Calculated properties

| formula | space group | case | method | remark | result |
|---|---|---|---|---|---|
| NaAg2AlF6 | Fm-3m | at 4.5 GPa | GLLB-SC | doubtful | hole mass (harmonic mean over directions) 3.100 m_e |
| PbHgZn2Se4 | P3m1 | - | DFT (r2SCAN) | - | hole mass (harmonic mean over directions) 0.671 m_e |
| La2AlInO6 | R-3 | - | DFT (PBEsol) | doubtful | hole mass (harmonic mean over directions) 1.510 m_e |
| YbRbS2 | No. 194 | - | MS2 | 4f levels left out | hole mass (harmonic mean over directions) 0.656 m_e |
| Th4N2Sb2SO | No. 21 | using the Th4N2Bi2SO cell parameters | DFT (PBEsol) | doubtful: the gap is so narrow that the bands may be inverted | hole mass (harmonic mean over directions) 0.217 m_e |
| Ba2KO6Br | No. 225 | - | DFT (LDA) | doubtful | hole mass (harmonic mean over directions) 2.055 m_e |
| higher manganese silicide Mn4Si7 | - | +0.8% [001] uniaxial strain | hybrid DFT (HSE06) | doubtful | hole mass (harmonic mean over directions) 1.822 m_e |
| Y2C3N6 | C2/m | -2.4% biaxial strain in the (001) plane | DFT (r2SCAN) | doubtful | hole mass (harmonic mean over directions) 1.552 m_e |
| Ca2KCsSb2 | No. 99 | - | WC | doubtful | hole mass (harmonic mean over directions) 0.981 m_e |
| beta-Ge3N4 | P63/m | +1.2% shear strain between [1-100] and [11-20] | PBEsol+D3(BJ) | doubtful | hole mass (harmonic mean over directions) 7.725 m_e |
| C14H12N2O4 | No. 2 | biaxial ε∥ = +1.6%, (001) plane | r2SCAN+D3(BJ) | doubtful: the cell may not be fully relaxed | hole mass (harmonic mean over directions) 4.064 m_e |
| NiPt2Zr3Si3 | No. 156 | using the Ti3Pt2NiSi3 cell parameters | WC | - | hole mass (harmonic mean over directions) 1.271 m_e |
| HgZn5SiO8 | No. 71 | - | DFT (r2SCAN) | doubtful | hole mass (harmonic mean over directions) 0.736 m_e |
| Au2CO3 | No. 11 | - | DFT (LDA) | - | hole mass (harmonic mean over directions) 1.619 m_e |
| Al2Mg2Se5 | No. 164 | [1-100]–[0001] shear strain: +4.5% | DFT (r2SCAN) | - | hole mass (harmonic mean over directions) 0.700 m_e |
| InLiGeS4 | No. 82 | - | WC | doubtful | hole mass (harmonic mean over directions) 1.002 m_e |
| HfMg2GeO6 | No. 146 | - | WC | doubtful | hole mass (harmonic mean over directions) 1.669 m_e |
| Zr2Hf2S5Se3 | No. 6 | [100]–[010] shear strain: +4.5% | rev-vdW-DF2 | doubtful: the gap is so narrow that the bands may be inverted | hole mass (harmonic mean over directions) 0.259 m_e |
| hcp Ar | P63/mmc | - | HSEsol | doubtful | hole mass (harmonic mean over directions) 3.695 m_e |
| InCsS2 | No. 166 | using the CsScS2 cell parameters | LAK | - | hole mass (harmonic mean over directions) 0.765 m_e |
| HfSn2SSe5 | P3m1 | - | r2SCAN+rVV10 | - | hole mass (harmonic mean over directions) 0.549 m_e |
| LiAs3O8 | No. 12 | +3% (001) biaxial strain, out-of-plane dimension fixed | DFT (PBEsol) | doubtful | hole mass (harmonic mean over directions) 3.477 m_e |
| SeS | No. 1 | +3% (001) biaxial strain, out-of-plane dimension fixed | rMGGAC | doubtful | hole mass (harmonic mean over directions) 1.012 m_e |
| Ba3PbS4 | P4/mmm | - | DFT (r2SCAN) | - | hole mass (harmonic mean over directions) 0.352 m_e |
| C2H5O3Re | P21/c | at 4.5 GPa | SG4 | doubtful | hole mass (harmonic mean over directions) 3.664 m_e |
| AgKC2N2 | No. 166 | -1% [1-100] uniaxial strain | AM05 | doubtful | hole mass (harmonic mean over directions) 2.857 m_e |
| SO2 | No. 41 | external pressure of 2 GPa | rev-vdW-DF2 | - | hole mass (harmonic mean over directions) 1.654 m_e |
| C14H22CuN4 | P-1 | at 1 GPa | M06-SX | - | hole mass (harmonic mean over directions) 6.442 m_e; largest spin moment on one atom 0.686 μB |
| KH3NBr | No. 4 | - | DFT (PBEsol) | doubtful | hole mass (harmonic mean over directions) 5.302 m_e |
| SnCs2ClBr5 | No. 107 | - | OFR2 | doubtful | hole mass (harmonic mean over directions) 1.157 m_e |
| Bi4MgSrO8 | No. 8 | - | rev-vdW-DF2 | doubtful | hole mass (harmonic mean over directions) 1.667 m_e |
| C12H14N4O2 | P21/c | - | r2SCAN+D3(BJ) | doubtful | hole mass (harmonic mean over directions) 6.721 m_e |